DFT results

Crystal; Space group; System; Method; Remark; Result
second intermediate in the aqueous oxidation of the Si-Si bond of Si(SiH3)3-SiH3 (a cluster model of silicon) by HO2⁻; -; "3 further explicit waters, etchant at 1 mol/L, multistep oxidation; at this point: with the bond broken and nothing in its place"; ωB97M-V/SMD//B3LYP-D4; -; "IAO partial charge of the central Si -0.53 e; net atomic charge of the leaving Si from IAO population analysis 1.01 e"
the gas-phase reaction Te(NEtMe)2 → Te(NEtMe) + NEtMe; -; -; ωB97M(2)//PBE0-D3(BJ); not checked against measurements; bond dissociation energy at 298 K (as an enthalpy) 180.7 kJ/mol
gas-phase reaction Zn(C2H5)I → Zn(C2H5) + I; -; -; a collision-limit estimate on ωB97M-V//PBE0-D3(BJ) with Lindemann falloff; not checked against measurements; log10(k_max / s⁻¹) at 300 °C in 100 Pa N2, with k_max an upper bound on the rate constant -12.7
amorphous HfO2 with 6.7 OH per nm²; -; "reaction O-H* + Hf(NMe2)4 → O-Hf(NMe2)3* + HNMe2 (Hf(NMe2)4 = tetrakis(dimethylamido)hafnium) at a full inhibitor layer of aniline (bound by aniline + OH* → C6H6N* + H2O; 4.2 per nm²), less one molecule per cell,, 1.19 nm² cell"; r2SCAN+rVV10; "not checked against measurements; a surface atom is drawn up, over an unknown barrier; one patch of a glass that a learned potential made"; "ΔE, separated reactants → adsorbed products -0.71 eV; ΔEr for non-interacting reactants going to non-interacting products -0.11 eV"
the gas-phase dissociative electron attachment e⁻ + HBr → Br⁻ + H; -; -; CCSD(T)//ωB97X-D3(BJ); not checked against measurements; thermodynamic threshold energy at 0 K 0.41 eV
a single Zn adatom on monolayer MoS2; -; -; r2SCAN+rVV10; this method missed its lab check on barriers; surface migration energy by the hopping mechanism, easiest direction 0.019 eV
cubic GaSb; F-43m, No. 216; shear displacement of 1/2[1-10] across the (111) slip plane, shuffle-set slip, 2×10²⁰ conduction electrons per cubic centimeter; DFT-r2SCAN; not checked against measurements; "unstable stacking fault energy γ_usf with relaxation only normal to the slip plane 1013 mJ/m²; normalized displacement at the GSFE curve maximum, with atoms relaxed only normal to the fault plane 0.5; maximum restoring stress, relaxation along the plane normal only 7.87 GPa"
3C-SiC; F-43m; Ta on C's site, charge +3, Ta relaxed off the site, like an interstitial beside a vacancy, no free-carrier scattering, 1e20 defects/cm³; r2SCAN + T-matrix and Boltzmann transport; "this method missed its lab check on dopants that give free carriers; the defect's scattering is probably a little low; may not be converged in the phonon mesh"; "lattice thermal conductivity (LTC) at T = 200 K 142 W/m·K; lattice thermal conductivity (LTC) at T = 400 K 99.9 W/m·K; lattice thermal conductivity (LTC) at T = 600 K 79.6 W/m·K"
gas-phase reaction Al(CH3)I2 → AlI2 + CH3; -; -; CCSD(T)//PBE0-D3(BJ); not checked against measurements; reaction enthalpy at 298 K 332.5 kJ/mol
stack of α-In2Se3-type Ga2Se3 (fourfold side down), α-In2Se3-type Ga2Se3 (fourfold side up) and α-In2Se3-type Ga2Se3 (fourfold side down) (bottom to top) in AbBcA BaCcB CaAbC stacking; -; site order: bottom to top, uppercase = anion; HSE06-D3(BJ) on r2SCAN+rVV10 geometries; not checked against measurements; "electrostatic potential of the top vacuum region relative to the bottom one -1310.4 mV; out-of-plane 2D polarization (positive upward) -11.603 pC/m"
diamond cubic Si; -; iron on a lattice site, charge +1, spin 3/2, about Cs symmetry, nucleus: Si with 4 Si at 2.35 to 2.38 Å, 3.92 Å from the atom with the most spin; PBEsol on HSE06 geometries; "not fully relaxed; another electronic state than HSE06's; may be spin-contaminated; not a gapped ground state in this method; sensitive to the k-mesh"; integrated spin magnetization in the atom's Voronoi volume 0.018 electrons
a-In–Ga–Zn–O with cation ratio In:Ga:Zn = 2:1:1; -; In atom (bonded to 5 O at 2.11 to 2.25 Å), defect-free, melt-quenched sample 7; LAK on r2SCAN geometries; "such values missed their lab check, which had only other elements; a learned potential made the glass"; quadrupole coupling constant C_Q of ¹¹⁵In -170 MHz
a-Si3N4 surface bearing 4.3 NH2 groups and 4.3 NH groups per nm²; -; "bis(ethylcyclopentadienyl)ruthenium adsorbed on a full inhibitor layer of methanesulfonic acid (bound by MeSO3H + NH2* → CH3SO3* + NH3; 3.4 per nm²), in-plane cell area 1.16 nm²"; r2SCAN+rVV10; "not checked against measurements; one patch of a glass that a learned potential made; the slab has a lower form"; adsorption energy of the intact molecule, negative when bound -0.78 eV
low-density amorphous InGaZnO4 (4.75 g/cm³); -; "O atom (bonded to 1 In and 2 Ga; 2.98 Å from the defect) at an O vacancy holding one H (charge -1; as H on metal; the missing O was bonded to 1 Ga and 2 Zn; nearest metals Ga at 1.8 Å, Zn at 2.3 Å, Zn at 2.7 Å, In at 3.1 Å and Ga at 3.8 Å)"; DFT-r2SCAN; "such values missed their lab check; a learned potential made the glass; metals trap two of the electrons, and in HSE06 such forms are almost never as stable as charge +1"; "oxygen-17 quadrupolar coupling C_Q 4.23 MHz; EFG asymmetry parameter η 0.70"
bare Ir(111); -; "O atom (in Cl3MoO; bonded to Mo, and to Ir of the surface) of reacted MoOCl4 (split into Cl3MoO (on Ir) and Cl (on Ir)), coverage 0.98 per nm²"; RPBE ΔSCF on r2SCAN+rVV10 geometries; "not checked against measurements; other products may be lower"; O 1s binding energy shift relative to O bonded to Mo in gas-phase MoOCl4 (work function of the adsorbate-free surface added) -3.37 eV
cubic C; Fd-3m, No. 227; bromine on a lattice site, q = +1; HSE06 (partly with r2SCAN force constants) + T-matrix; "not checked against measurements; from a small supercell, whose images affect the defect strongly; the force constants are rough"; resonance frequency for phonon scattering 7.5 THz